Within DFT (r2SCAN), trigonal Cr2Se3 (P-31c) ((0001)-plane biaxial strain: +2%) is found to have an out-of-plane strain normal to (0001) of -1.523 %.
tetragonal La4Ag3Au (P4/mmm) (at 4 GPa) was studied in LAK, where its computed band gap equals 0.00 eV.
Within r2SCAN-L, monoclinic Re2GaC (C2/m) (remark: doubtful: it includes the strain energy of another functional's geometry) is found to have a heat of formation of 0.31 eV per atom.
Within DFT-LDA, orthorhombic Ga2B4N3As3 (Amm2) is found to have an average electron effective mass of 0.41 m_e.
Within DFT (PBEsol), Fe4SiGe3 (Cm) (spins alternating (010) planes) is found to have a theoretical density of 7.733 g/cm³ and an average distance from each atom to its closest neighbor of 2.359 angstrom.
Within DFT (PBEsol), tetragonal LaScAl2O6 (P4/mmm) is found to have an average electron effective mass of 0.70 m_e.
chalcopyrite-type CuPN2 ([001] axis strained uniaxially by -0.8%) was studied in HSE06+BSE, where its 589 nm reflectivity equals 17.22 % and its real refractive index (589 nm) equals 2.419.
tetragonal RbGeO (I4/mmm) (at 3 GPa) was studied in DFT (PBEsol), where its volume equals 22.6 Å^3/atom.
Within PET-OMat-S (machine-learned potential), rhombohedral BiSb6As (R3m) is found to have a heat of formation of 0.03 eV per atom.
rhombohedral Ta6V6PdPt3 (R3) was studied in MACE-MPA-0 (machine-learned potential), where its bulk modulus B0 equals 230 GPa.
Within DD-RSH-CAM, PbReF6 (R-3m) is found to have a magnetic moment per atom of 0.38 μB per atom.
KSeO4 (P-1) (+2.25% uniaxial strain along [100]) was studied in DFT (r2SCAN) (remark: doubtful: it relaxed to a cell whose proportions differ from the given one's by over 8%), where its volume equals 17.2 Å^3/atom.
Within rVV10, orthorhombic ordered Mo0.5W0.5NbSe4 (Pmm2) is found to have a wavenumber of the lowest-lying optical phonon at the Brillouin zone centre (negative if imaginary) of 19.37 cm-1.
Within DFT-LDA, CrMnSb2O8 (Cmmm) is found to have a density of states within about 0.4 eV of the Fermi energy of 0.255 states/eV per atom, a spin polarization near EF of 51.52 % and a largest single-site spin moment (m_max) of 3.330 Bohr magnetons.
monoclinic AuSn4InSb4 (P2) ([001] axis strained uniaxially by -1.5%) was studied in hybrid DFT (HSE06) (remark: doubtful), where its density of states within about 0.2 eV of the Fermi energy equals 0.422 states/eV per atom.
tetragonal ordered HgS0.25Se0.25Te0.5 (I-4) ((100)-plane biaxial strain: +1.6%) was studied in hybrid DFT (HSE06), where its computed band gap equals 0.00 eV.
Within EAM (force field), Fe3PtPdNi7 (Fmmm) (Fmmm order with 80% unlike pairs) is found to have a volume of 11.6 Å^3/atom.
tetragonal VRuCoAl (P4mm) (with the lattice vectors of VRuCoGa) was studied in DFT (PBEsol), where its density of states within about 0.2 eV of the Fermi energy equals 0.774 states/eV per atom, its ⟨vF⟩ equals 1.738 10⁵ m/s, its spin polarization near EF equals 39.05 %, its Hill-averaged shear modulus GH equals 107.9 GPa, its VRH-averaged elastic modulus E equals 278.3 GPa and its elastic stiffness c11 equals 329.0 GPa.
AuGaSe2 (R-3m) was studied in PET-OMAD-S (machine-learned potential), where its wavenumber of the lowest-lying optical phonon at the Brillouin zone centre (negative if imaginary) equals 55.13 cm-1.
Within SCAN, Ba2PtNiO6 (Fm-3m) (remark: doubtful: it includes the strain energy of another functional's geometry) is found to have a heat of formation of -1.83 eV per atom.
Within DFT (PBEsol), orthorhombic Ge5Si4C (Imm2) ((001)-plane biaxial strain: -0.5%) is found to have a density of states within about 0.2 eV of the Fermi energy of 0.126 states/eV per atom, a strain-induced change in total energy of 0.479 meV per atom and a direction-averaged in-plane stress σip (positive for tension) of -0.810 GPa.
Within DFT (r2SCAN), tetragonal LaCu4Sn2 (I4/mcm) is found to have a wavenumber of the lowest-lying optical phonon at the Brillouin zone centre (negative if imaginary) of 61.31 cm-1.
rhombohedral Ag3AsO3 (R3c) was studied in DFT (PBEsol), where its heat of formation equals -0.52 eV per atom.
orthorhombic ScAlTe3 (Cmc21) was studied in r2SCAN+D3(BJ), where its volume equals 31.3 Å^3/atom.